First-principles data

formula, symmetry, functional, "electrons per atom (filled shells, O 2p)", "band centre from the Fermi level (filled shells, O 2p) [eV]"
Ba2FePtO6, Fm-3m, r2SCAN+U, 5.1, -2.70